Ga4P3As (Amm2) | DFT (PBEsol) | lowest optical phonon at the zone centre (negative if imaginary): 65.69 cm⁻¹ | mean lattice thermal conductivity at 300 K: 40.53 W/(m K) | mean lattice thermal conductivity at 300 K with a single isotope of each element: 41.87 W/(m K)